| formula | symmetry | functional | remark | excess enthalpy over a mechanical mixture of Pm Ni4GeSi3 and Pm Co4GeSi3 [meV atom⁻¹] |
|---|---|---|---|---|
| Co2Ni2GeSi3 | Pm | PET-OMat-S (machine-learned potential) | doubtful: the cell and its end members may not have kept one structure | -12.47 |